According to PBEsol energies in the five-frequency model, Sb impurity in Cu at 337 °C and +1 GPa (remark: positive pressure is hydrostatic tension) has an activation energy of the solute's diffusion of 1.68 eV.